DFT (r2SCAN) predicts that Li2ZrSe3 (C2/m) has an electron mass (along b) of 0.43 m_e, an electron mass (at 6° from [101]) of 0.49 m_e and an electron mass (at 6° from [10−1]) of 1.5 m_e.